DFT results

## P$_2$Se$_2$O$_9$ (space group Cc, No. 9)
r2SCAN meta-GGA results
conduction-band density-of-states effective mass: 12 m_e
effective density of states in the conduction band at 300 K: 1.1e+21 cm^-3
energy separation to the next conduction band: 0.00 eV
hole eff. mass: 2.0 m_e
effective hole mass for density of states calculations: 1.8 m_e
effective density of states in the valence band at 300 K: 6.3e+19 cm^-3

## Bi$_3$Ag$_8$Ca (space group P3m1, No. 156)
r2SCAN meta-GGA results
elastic constant C$_{11}$: 103 GPa
elastic constant C$_{12}$: 55.0 GPa
elastic constant C$_{13}$: 58.1 GPa
elastic constant C$_{33}$: 105 GPa
elastic constant C$_{44}$: 11.0 GPa
elastic constant C$_{14}$: -0.5 GPa

## RhBaGe (space group P4/nmm, No. 129)
r2SCAN+rVV10 results
EFG V$_{zz}$ (Ba): -7.64 ×10²¹ V/m²
asymmetry parameter η of the Ba EFG tensor: 0.00
unsigned quadrupole coupling constant (QCC) of Ba: 43.6 MHz
maximum barium nuclear quadrupole resonance (NQR) frequency: 21.8 MHz
EFG V$_{zz}$ (Rh): 0.90 ×10²¹ V/m²
asymmetry parameter η of the Rh EFG tensor: 0.00

## Li4Ce3ZrSe8 (space group R-3m)
r2SCAN meta-GGA results
average volume per atom: 24.2 Å³/atom

## NbKRbF$_6$ (space group P$\bar{3}$1c, No. 163)
r2SCAN meta-GGA results
theoretical band-gap energy: 0.96 eV

## beta-nickel pyroarsenate (space group C2/m, No. 12)
r2SCAN+U results
band gap pressure coefficient: 23.5 meV/GPa
theoretical hydrostatic deformation potential of the gap (dE_g/dlnV): -3.07 eV
theoretical direct-gap volume deformation potential a$_V$: -3.77 eV
d ln M/d ln V: 0.05
incompressibility K: 131 GPa

## rubidium potassium hydride (Rb₂KH₃) (space group Immm, no. 71)
r2SCAN+rVV10 results
theoretical lowest direct bandgap: 3.38 eV

## Ni$_4$CoW (space group C2/m, No. 12)
r2SCAN meta-GGA results
formation enthalpy: 0.01 eV per atom

## BiSnSr$_2$N (space group P4/mmm, No. 123)
r2SCAN+rVV10 results
imaginary part of the dielectric constant due to interband transitions at 0.5 eV: 30
imaginary part of the dielectric constant due to interband transitions at 0.75 eV: 35
imaginary part of the dielectric constant due to interband transitions at 1 eV: 29
imaginary part of the dielectric constant due to interband transitions at 1.25 eV: 22
imaginary part of the dielectric constant due to interband transitions at 1.5 eV: 17
imaginary part of the dielectric constant due to interband transitions at 2 eV: 13

## La6OsCl10 (space group P-1)
r2SCAN + SOC results
bandgap (r2SCAN, SOC included): 0.24 eV

## Hf$_4$GeP (space group P4/mcc, No. 124)
r2SCAN meta-GGA results
worst-axis resistivity scaling figure of merit ρ$_0$ × λ: 48.4 ×10⁻¹⁶ Ω m²

## ZnCoMg$_2$ (space group Imm2, No. 44)
r2SCAN meta-GGA results
formation enthalpy: 0.03 eV per atom